At the ωB97M-V//ωB97X-D3(BJ) level, the gas-phase dissociative electron attachment e⁻ + GeMe3(CH2tBu) → GeMe3 + CH2tBu⁻ (remark: not checked against measurements) shows a minimum energy thermochemically required for the reaction at 0 K of 3.20 eV.
According to B2GP-PLYP-D3(BJ)//ωB97X-D3(BJ), the gas-phase reaction e + TaH2F3 → TaH2F2 + F⁺ + 2e (remark: not checked against measurements) has a minimum energy thermochemically required for the reaction at 0 K of 23.17 eV.
At the CCSD(T)//ωB97X-D3(BJ) level, the gas-phase dissociative ionization e⁻ + RhCp(CO) → Rh(CO) + Cp⁺ + 2 e⁻ (remark: not checked against measurements; some of this molecule's thresholds have a large triples correction; a ground state's spin is unsure) shows a minimum energy thermochemically required for the reaction at 0 K of 11.62 eV.
According to r²SCAN-D4//ωB97X-D3(BJ), the dissociative attachment process e + CoBr(CO) → Br⁻ + Co(CO) in the gas phase (remark: not checked against measurements) has a minimum energy thermochemically required for the reaction at 0 K of 0.81 eV.
According to CCSD(T)//ωB97X-D3(BJ), electron-impact cracking of TiCl(NH2)2 gas to TiCl(NH2)⁺ + NH2 + 2e⁻ (remark: not checked against measurements) has a minimum energy thermochemically required for the reaction at 0 K of 11.36 eV.
According to ωB97M-V//ωB97X-D3(BJ), MoSCl2⁺ formation from gas-phase MoSCl3 (e⁻ + MoSCl3 → MoSCl2⁺ + Cl + 2e⁻) (remark: not checked against measurements) has a minimum energy thermochemically required for the reaction at 0 K of 12.11 eV.
At the r²SCAN-D4//ωB97X-D3(BJ) level, the dissociative attachment process e + PtF3 → F⁻ + PtF2 in the gas phase (remark: not checked against measurements) shows a minimum energy thermochemically required for the reaction at 0 K of -0.85 eV.
According to ωB97M-V//ωB97X-D3(BJ), the gas-phase ion-pair formation e⁻ + Mg(NEt2)(OH) → Mg(NEt2)⁺ (rearranged) + OH⁻ + e⁻ (remark: not checked against measurements) has a minimum energy thermochemically required for the reaction at 0 K of 9.54 eV.